Simulation summary

- BeCd3S2Se2 (space group R3m), ε_biax = +1% in the (10-10) plane: r²SCAN E_strained − E_unstrained 1.379 meV per atom, ⟨σ∥⟩ (tension positive) 0.915 GPa
- Ba2N2H (space group C2/c): PET-OMat-S (machine-learned potential) V/N 21.7 Å³ per atom